[PBE+U linear response, mean field] α-FeF₃, transition: Néel: Néel temperature in the mean-field approximation (linear response) = 562 K
[r²SCAN+rVV10] Pd₃Se₅Cl in P-1, #2: D_calc = 6.31 g/cm3, energy above the lowest-energy combination of other phases = 24 meV atom⁻¹, cohesive energy per atom = 3.51 eV atom⁻¹
[DFT (r2SCAN)] β-USi2 in P6/mmm: formation energy per atom = -0.42 eV atom⁻¹ [observed: USi2 (phase not stated): formation enthalpy -31 kcal/mol, or -0.448 eV/atom (298 K)]
[DFT (r2SCAN)] CaY2Ni2Si4 in I41/amd: D_calc = 4.45 g/cm3, energy above the lowest-energy combination of other phases = 100 meV atom⁻¹, cohesive energy per atom = 4.99 eV atom⁻¹, DOS at the Fermi level = 0.50 per eV per atom
[r²SCAN+D4] Ge2MoCl7 in P3: formation energy per atom = -0.97 eV atom⁻¹
[DFT (r2SCAN)] La2SeS2 in I-42d: volume = 26.2 Å3/atom
[r²SCAN+U] CeCoF₆ in R-3, #148 (remark: the magnetic order is undecided): site magnetic moment (max.) = 2.65 Bohr magnetons, magnetization = 0.00 T, min(E_non-FM) − EFM = 0.0 meV per magnetic atom
[r²SCAN+D4] C₂HO₂NS₂ in P2₁/c, #14: formation energy per atom = -0.48 eV atom⁻¹
[r²SCAN+U] TiVCl₂F₄ in P1, #1: site magnetic moment (max.) = 1.57 Bohr magnetons, magnetization = 0.28 T, min(E_non-FM) − EFM = 2 meV per magnetic atom
[DFT (r2SCAN)] Ca₃MoO₆ in R-3, #148: magnetic moment = 0.00 μB per atom
[DFT (PBE)] Na₂MnO₃ in C2/m, #12: site magnetic moment (max.) = 2.43 Bohr magnetons, magnetization = 0.00 T, min(E_non-FM) − EFM = -46 meV per magnetic atom
[DFT (r2SCAN)] Np₂Ir₃Al in P6₃/mmc, #194: volume = 17.9 Å3/atom